{"compound": "(010) Al₄TaTi surface", "space_group": "Amm2", "system": "3.9 Å film", "method": "DFT-LDA", "near-Fermi-level density of states (DOS, window half-width ≈ 0.2 eV) [states/eV per atom]": 0.738}
{"compound": "(101̄0) CHf₂O surface", "space_group": "R3̄m", "system": "5.6 Å film", "method": "DFT (PBE)", "near-Fermi-level density of states (DOS, window half-width ≈ 0.2 eV) [states/eV per atom]": 0.465}